Calculated properties

| Crystal | Space group | Case | experiment | Functional | Remark | Result |
|---|---|---|---|---|---|---|
| Zr₃Nb₂Ga₃ | No. 193 | interstitial He atom | - | r²SCAN | - | He–host binding energy for a single guest atom -2.10 eV; ΔV_rel(He_i) 8.1 Å3; change in total magnetic moment of the cell on adding one He atom 0.00 μ_B |
| LaRhPdSi2 | I-4m2 | - | - | r²SCAN | - | computed energy band gap 0.00 eV |
| NiHg₃ | No. 67 | - | - | r²SCAN | - | cell volume per atom 21.3 Å³/atom |
| Mg₄₇Zn₆OsN₃₆ | No. 174 | - | - | r²SCAN | - | net magnetization 0.00 Bohr magnetons per atom |
| Mg₂RhSnSbO₈ (100) | No. 5 | - | - | r²SCAN | - | E_vac − E_VBM 5.07 eV |
| Cu₉Al | No. 51 | element: Al | - | r²SCAN | - | surface energy for the energetically favored orientation and termination 1.51 J/m^2; work function Φ for the most stable facet and termination 4.50 eV |
| Ti5N6 | Cmmm | - | - | r²SCAN | - | net magnetization 0.00 Bohr magnetons per atom |
| Ba₄Ge₂O | No. 11 | - | - | r2SCAN+rVV10 | - | cell volume per atom 33.8 Å³/atom |
| magnesium fluoride (MgF₂) | No. 227 | - | MgF2 (P42/mnm): formation enthalpy = -263.5 kcal/mol (single crystal, 298 K) | r2SCAN+rVV10 | - | formation energy from the elements -3.59 eV atom⁻¹ |
| Zr₈C₂N (111) | No. 12 | - | - | r2SCAN+rVV10 | - | E_vac − EF 3.39 eV |
| Cu16Ta3Nb12WO48 | P2 | - | - | r²SCAN | - | computed energy band gap 0.00 eV |
| Li₅Mg₂Cd₂ZnTe₅Br₅ | No. 25 | - | - | GLLB-SC | - | computed minimum direct gap minus fundamental gap from GLLB-SC 0.00 eV |
| TcIn₁₄Al₁₆SnSb₃₂ | No. 111 | - | - | r2SCAN+rVV10 | - | largest site-resolved magnetic moment 3.05 μ_B; saturation magnetisation μ_0M_s 0.03 T |
| zinc azide (Zn(N₃)₂) | No. 5 | - | - | r2SCAN+rVV10 | - | bulk elastic modulus 25 GPa |
| NiMnSn₂O₆ | No. 148 | - | - | r2SCAN+U | - | cell volume per atom 11.6 Å³/atom |
| InGa₂Sb₂As | No. 36 | - | - | HSE06 | - | computed minimum vertical gap between the valence and conduction bands 0.75 eV; computed band gap including spin-orbit coupling 0.58 eV |
| AlSi₆C₇H | No. 164 | orbitals: Al C H Si | - | r2SCAN+rVV10 | - | computed offset of the lowest direct gap above the band gap Eg in a free-standing single layer 0.50 eV; single-layer E_vac − E_VBM (E_vac − EF for a metal) 3.22 eV; vacuum-level shift from one side of a freestanding layer to the other 0.00 eV; computed ΔEg (free-standing 1L − bulk) 0.02 eV; net magnetic moment per unit area of a freestanding monolayer 0 μB per nm² |
| KNaTlAlF₆ | No. 216 | - | - | r²SCAN | - | volumetric mass density 4.90 g/cm3; energy relative to the most stable decomposition products 3 meV atom⁻¹; cohesive energy 4.51 eV atom⁻¹ |
| Sc2Pt2SnTe | P-4m2 | - | - | r2SCAN+rVV10 | - | bulk elastic modulus 120 GPa |
| Ba₂TiO₃(TeO₃) | No. 146 | - | - | r²SCAN | - | modulus of elasticity in shear 20 GPa; Young's modulus of elasticity 55 GPa |
| BiMgSbO₆ | No. 102 | - | - | r²SCAN | - | modulus of elasticity in shear 86 GPa; Young's modulus of elasticity 220 GPa |
| NiV₁₁O₁₈ (11̄0) | No. 1 | - | - | r²SCAN | - | surface energy 1.39 J/m^2 |
| CuMg₂AlTe₄ | No. 82 | - | - | r2SCAN+rVV10 | - | net magnetization 0.00 Bohr magnetons per atom |
| LaCuGeO (102) | No. 129 | - | - | PET-MAD, on structures that it relaxed and DFT didn't | on (102), nearest to La and O | dissociative adsorption energy of NH₃ with fragments on neighboring sites, relaxed and evaluated with a machine-learned potential -0.28 eV |
| Ti₂TaN₃ | No. 71 | - | - | r²SCAN | - | cell volume per atom 9.9 Å³/atom |
| Ba₆Ti₄Nb₄O₁₉ | No. 8 | - | - | r²SCAN | - | modulus of elasticity in shear 79 GPa; Young's modulus of elasticity 198 GPa |
| Mg₂ZnBeTe₄ | No. 121 | - | - | HSE06 | - | computed energy band gap 2.80 eV |
| LiCuSnS₃ | No. 9 | - | - | r²SCAN | - | volumetric mass density 3.77 g/cm3; energy relative to the most stable decomposition products 17 meV atom⁻¹; cohesive energy 3.66 eV atom⁻¹ |
| ScTiN₂ | No. 129 | slab: large | - | r²SCAN | - | H adsorption energy (r2SCAN) 0.16 eV |
| In₇Ga₅O₁₈ | No. 8 | - | - | the study of doping limits (r2SCAN, against HSE06's band edges) | - | p-type pinning level E_pin − E_VBM 1.29 eV; CBM energy minus n-type Fermi-level pinning energy -1.72 eV |
| Ba₃Ca₃Au₂Si (213̄0) | No. 189 | - | - | r²SCAN | - | surface energy 0.45 J/m^2 |
| Ac₆AsS₅ | No. 164 | - | - | r²SCAN | - | modulus of elasticity in shear 38 GPa; Young's modulus of elasticity 97 GPa |